Computed values

LiCuS (P-6m2) | PBEsol | bulk modulus K 60 GPa
MgLuPdAg (F-43m) | PBEsol | bulk modulus K 92 GPa